magnesium lead oxide (MgPbO2) in P4mm, tetragonal, at 3 GPa by PBEsol => unit cell dimension a 3.962 angstrom, unit-cell parameter c 3.898 angstrom, mass density 7.153 g/cm^3, mean nearest-neighbour (NN) spacing 2.087 angstrom, average of the 4 shortest interatomic distances from the Mg site 2.005 angstrom
AlBP2 in Pm, monoclinic, -0.5% [001] uniaxial strain by PBE => unit cell dimension a 6.215 angstrom, length of lattice vector b 3.532 angstrom, unit-cell parameter c 8.803 angstrom, mass density 2.571 g/cm^3, mean nearest-neighbour (NN) spacing 2.082 angstrom, shortest B nearest-neighbour distance 1.959 angstrom
Ru-Ni-Al compound RuNiAl3 in I4mm, tetragonal by PBE => elastic stiffness constant C33 256.9 GPa, elastic stiffness constant C44 95.94 GPa, Voigt-Reuss-Hill Poisson ratio ν_VRH 0.273, longitudinal wave speed cL in a polycrystal 6.745 km s⁻¹, speed of sound (shear waves, polycrystal) 3.770 km s⁻¹, θD from elastic constants 526.4 K
beta-tin nitride by PBE => volume per atom 17.2 Å³ per atom
InGaN2 in P3m1, -3% uniaxial strain along [11-20], other dimensions held by PBEsol => strain-induced change in total energy 10.04 meV atom⁻¹, uniaxial stress (tension positive) -7.978 GPa
VPF in Cmmm, orthorhombic by r2SCAN+D3(BJ) (remark: not the ground state) => net magnetization 0.44 Bohr magnetons per atom
BaCl2 in Pnma, -2.4% biaxial strain in the (001) plane by HSE06@PBE => calculated VBM–CBM gap 6.12 eV
2H-LiNbS2, at 8 GPa by GW (G0W0 from PBE) => calculated Eg (direct) 1.984 eV